{"formula": "aluminum nitride", "case": "pair made of a hafnium-for-aluminum substitution and a hafnium-for-aluminum substitution, charge -2, atom: Hf with 5 N at 2.04 to 2.86 Å, part of the defect", "xc": "HSE06 ΔSCF on r²SCAN geometries", "remark": "such values missed their lab check, which had only other elements; the frozen core may make Hf's shifts 10 to 20% too large", "ΔEB(Hf 4f) relative to Hf_Al (q = +1) [eV]": -4.09}
{"formula": "F_O defect in a-Ga-Zn-O (Ga/Zn = 5/1)", "xc": "DD-PBE0", "remark": "a learned potential made the glass; not checked against measurements", "standard deviation over sites of the Fermi level, counted upwards from the conduction band minimum, at which the ion takes two electrons and parts into a neutral O vacancy and a distant ion (charge +1) [eV]": 0.31}
{"formula": "ordered Hf0.5Zr0.5O2", "sg": "Pc, No. 7", "case": "pair made of an aluminum-for-zirconium substitution and a tantalum-for-hafnium substitution, polar orthorhombic phase, Hf and Zr in alternate (001) planes, charge -1, spin 1/2, about C1 symmetry, nucleus: Zr with 7 O at 2.05 to 2.31 Å, 3.43 Å from the atom with the most spin", "xc": "DD-PBE0 on HSE06 geometries", "remark": "not checked against measurements", "quadrupolar coupling constant of ⁹¹Zr [MHz]": 19.6}
{"formula": "InGaZnO4 (R3m) with As on 11.1% of the Zn sites (1.4×10²¹ cm⁻³)", "case": "crystal with Ga and Zn in separate layers, periodic array of neutral dopants, at the undoped r2SCAN lattice, site symmetry 1, no spin-orbit coupling", "xc": "HSE06 on r²SCAN geometries", "remark": "not checked against measurements; another form is close in energy, and other methods may prefer it", "Ω_cell × rms electron–dopant matrix element Mkk′ for k and k′ 0.73 Å⁻¹ apart at 1.51 eV from the band edge [eV Å³]": 92}
{"formula": "bare Pt(111)", "case": "ordered monolayer of C6H6O (R-OH → RO* + ½ H2, R = phenyl), 5 molecules per nm², 2 per cell", "xc": "rev-vdW-DF2", "remark": "this kind of calculation missed its lab check; such tilts were far too large", "mean chain tilt from the substrate normal [degrees]": 43}
{"formula": "wurtzite BeO", "sg": "P63mc", "case": "B on Be's site next to a vacancy of O, charge +1, atom: O with 1 B at 1.53 Å and 3 Be at 1.71 to 1.74 Å, 1.5 Å from the defect", "xc": "DFT (r2SCAN)", "O Bader charge q (ground state) [e]": -1.70, "shift in the QTAIM atomic charge of O from its value in the defect-free crystal [e]": 0.02}
{"formula": "boron phosphide", "sg": "F-43m, No. 216", "case": "in tension along [100], other stresses relaxed", "xc": "DFT-PBEsol", "tensile Cauchy stress σ at a strain of 15% [GPa]": 44.4, "tensile Cauchy stress σ at a strain of 17.5% [GPa]": 50.4, "tensile Cauchy stress σ at a strain of 20% [GPa]": 55.7, "tensile Cauchy stress σ at a strain of 22.5% [GPa]": 60.4, "tensile Cauchy stress σ at a strain of 25% [GPa]": 64.5, "tensile Cauchy stress σ at a strain of 27.5% [GPa]": 67.3}
{"formula": "2-atom Fe cluster on bare NiSi(010), in the setting Pnma, whose b is the shortest axis", "case": "lowest form found, including any reaction with the surface", "xc": "r²SCAN+rVV10", "remark": "may include a change of the surface itself; it reacts with the surface, and a lower structure may well be missing; the thin slab distorts; the surface is metastable, as it has a lower form", "minimum Fe-Fe interatomic distance in the cluster [angstrom]": 3.08, "minimum distance to surface Si atoms [angstrom]": 2.28, "Q_Bader of the cluster [e]": 0.33, "Σm_Hirshfeld over the cluster atoms (spin only) [Bohr magnetons]": 5.0, "cluster adhesion energy referenced to the unrelaxed gas-phase cluster in its supported shape (positive means bound) [eV]": 8.48}
{"formula": "tetragonal STO", "sg": "I4/mcm, No. 140", "case": "pair made of an aluminum-for-titanium substitution and a vacancy on the oxygen sublattice, charge +2, spin 1/2, on the O site with 4 Sr and 2 Ti at a mean 2.49 Å, about C1 symmetry, nucleus: O with 2 Ti at 1.93 to 2.00 Å and 3 Sr at 2.60 to 2.81 Å, 2.89 Å from the atom with the most spin, mean of 2 alike", "xc": "r²SCAN on HSE06 geometries", "remark": "some of the distortion may be the host's own", "CQ(¹⁷O) [MHz]": -1.16, "Voronoi spin population of the atom [electrons]": 0.030}
{"formula": "Si dangling bond back-bonded to one Ge, one O and one Si near the interface of HfO2/SiO2 on Si0.5Ge0.5(001) pseudomorphically strained to Si", "case": "0.7 Å into the Si0.5Ge0.5 from interface 1, the upper (001) face of Si0.5Ge0.5 against SiO2, total charge 0, reaction: Si• + HCl → Si-Cl + H", "xc": "DFT (r2SCAN)", "remark": "one path at one site in one model; the released atom ends up bonded, not free; more than one step, with one saddle converged; only H's modes are counted, with one too many at the saddle; not checked against measurements", "ZPE correction to Ea,fwd with ordinary hydrogen (protium) [eV]": -0.084, "ZPE correction to the forward barrier (D) [eV]": -0.059, "ΔZPE‡_rev (H) [eV]": -0.048, "zero-point contribution to the barrier of the back reaction with deuterium [eV]": -0.034, "ZPE(final state) − ZPE(initial state), H isotope [eV]": -0.036, "reaction-energy shift from zero-point motion for ²H [eV]": -0.025}
{"formula": "gas-phase proton-transfer reaction Hf(NH2)3Cl + NH3 → Hf(NH2)4 + HCl", "xc": "ωB97X-D3(BJ)", "ΔrS(298 K, 1 bar) [J/(mol K)]": 4.5, "vibrational zero-point term in ΔrH [kJ mol⁻¹]": -12.9}
{"formula": "a-In–Ga–Zn–O with cation ratio In:Ga:Zn = 2:3:1", "case": "In atom (bonded to 5 O at 2.09 to 2.24 Å), defect-free, quenched sample 8", "xc": "HSE06 on r²SCAN geometries", "remark": "such values missed their lab check, which had only other elements; a learned potential made the glass", "¹¹⁵In quadrupolar coupling constant C_Q [MHz]": 175}
{"formula": "reaction of aqueous HF plus H3O⁺ that breaks the Hf–N bond in a HfF3-NHHf(OH)3 cluster representing the oxidized surface of hafnium nitride", "case": "3 further explicit waters, etchant at 1 mol/L, its parts already together, a path on which the metal first binds the new group", "xc": "LC-ωPBE-D3(BJ)/SMD//B3LYP-D4", "remark": "this method missed its lab check; the change with temperature is unreliable; the metal has fewer neighbors than in many solids, so may react far more easily than its film; the metal may hold too few waters; ωB97M-V's barriers on metals are below measured ones; forms with a further bridge, which can be much lower, were left out", "log10(k_Eyring/s⁻¹) per bond at 80 °C with 1 mol/L pre-associated etchant": 4.7}
{"formula": "a-In–Ga–Zn–O with cation ratio In:Ga:Zn = 1:3:2", "case": "O atom (bonded to 2 Ga and 1 Zn; 2.49 Å from the defect) at an O vacancy (charge +2; the missing O was bonded to 2 Ga and 1 Zn; nearest metals Ga at 2.0 Å, Zn at 2.2 Å, Ga at 2.2 Å, Ga at 2.9 Å and Ga at 2.9 Å)", "xc": "LAK on r²SCAN geometries", "remark": "such values missed their lab check; a learned potential made the glass; the sign means little, as η is near 1", "¹⁷O quadrupolar coupling constant C_Q [MHz]": 4.72}
{"formula": "unmodified gold (111)", "case": "ordered monolayer of the phosphonic acid C10H6F17O3P (R-PO(OH)2 → RPO3* + H2, R = 1H,1H,2H,2H-perfluorodecyl), 3.43 molecules per nm², 1 per cell", "xc": "optB88-vdW on rev-vdW-DF2 geometries", "remark": "not checked against measurements; noisy by about 0.05 eV; without the herringbone reconstruction", "work function Φ of the uncoated substrate [eV]": 5.49}
{"formula": "interstitial Co in amorphous Nb2O5", "case": "Fermi level at mid-gap", "xc": "DD-PBE0 on r²SCAN geometries", "remark": "not checked against measurements; a learned potential made the glass", "energetically favored charge state [e]": 2}
{"formula": "Hf0.5Zr0.5O2:Er (Pca2₁, 6.25% cation-site substitution, 1.56% of O sites vacant for charge balance)", "case": "(001) film at 0% biaxial strain, one quasi-random Hf15Zr15Er2O63 cell, uniform polarization reversal with the polar and spacer layers swapping roles", "xc": "r²SCAN+rVV10", "remark": "not checked against measurements", "switching barrier Eb [meV per formula unit]": 50.4, "energy of the switched state relative to the initial state, with the dopant sites unchanged [meV per formula unit]": 16.2, "spontaneous polarisation along c, taken as half the switched charge [μC/cm²]": 48.9}
{"formula": "H-terminated 4H-SiC(0001) with bilayer steps", "case": "reaction AlCH3(g) + H* → AlH(CH3)* (insertion in a surface bond) at a surface C atom at a step's edge, 2.62 nm² cell", "xc": "HSE06-D3(BJ)//r²SCAN+rVV10", "remark": "not checked against measurements", "adsorption energy of the reactant before it reacts (negative values mean binding) [eV]": -0.48, "energy of reaction, from isolated reactants to product [eV]": -1.47}
{"formula": "bare Cu2O(111)", "case": "surface Cu atom (bonded to O, and to Cl of the adsorbate; 0.6 Å below the adsorbate-free surface's top heavy atom) beside intact adsorbed SiMe3Cl, coverage 0.81 per nm²", "xc": "HSE06 ΔSCF on r²SCAN+rVV10 geometries", "remark": "its lab check passed, but had no case like this; another termination may be more stable; the surface is metastable, as it has a lower form; includes a rearrangement of the slab; at best metastable, as a reacted form is lower; less sure for a transition metal in a compound", "Cu 2p3/2 core-level shift with respect to the substrate line [eV]": 0.40}
{"formula": "zirconium dioxide", "sg": "P42/nmc, No. 137", "case": "tetragonal structure, in tension along [110], other stresses relaxed", "xc": "RPBE", "remark": "the same calculation in r2SCAN missed its lab check; in r2SCAN an instability sets in before the peak", "ideal strength in tension (first peak of the true stress vs. strain curve) [GPa]": 74.3}
{"formula": "a single Au adatom at a close-packed step of Rh(100)", "xc": "DFT-PBEsol", "remark": "the same calculation in r2SCAN+rVV10 missed its lab check on metal adatoms", "E_ads(step foot) relative to the gas-phase atom (negative = exothermic) [eV]": -4.146}
{"formula": "H-occupied O vacancy in amorphous In-Ge oxide with In:Ge = 5:1", "xc": "DD-PBE0", "remark": "a learned potential made the glass; not checked against measurements; some of its traps are shallow in r2SCAN, and may ionise in a larger cell", "std. dev. of the charge-state transition level ε(+1/-1) over sites [eV]": 0.38, "standard deviation of the (+1/-1) charge transition level over sites, after any downhill hop in each charge state [eV]": 0.34}
{"formula": "a-SiO2 surface, F surface density 4.1 nm⁻²", "case": "etch step (*O)2SiF2 + F(g) → (*O)SiF3 + *O• (F• breaking the Si-O back bond, from the Si side), at a site where one Si atom starts bonded to F at 1.56, F at 1.58, O at 1.60, O at 1.61 Å, 1.45 nm² cell", "xc": "HSE06-D3(BJ)//r²SCAN+rVV10 with a ωB97M-V cluster correction", "remark": "not checked against measurements; one patch of a glass that a learned potential made; one site of one small amorphous model; the surface is metastable, as it has a lower form", "ΔE_ads before reaction (negative if bound) [eV]": -0.11, "reaction energy referenced to the separated reactants [eV]": -0.35}
{"formula": "germanium", "case": "substitutional tungsten, net spin 2 μB at charge 0 and 1 μB at charge -1", "xc": "DFT (r2SCAN)", "remark": "the spin is unsure; one charge would lose its carrier to a band; such barriers missed their lab check, and real ones can be far lower", "classical barrier for electron capture at charge state 0 (configuration-coordinate diagram) [eV]": 0.09, "Marcus barrier for electron capture in charge state 0 [eV]": 0.09, "classical activation energy for hole capture at charge -1, from the CC diagram [eV]": 1.26, "Marcus activation energy for hole capture by the defect in charge state -1 [eV]": 1.06}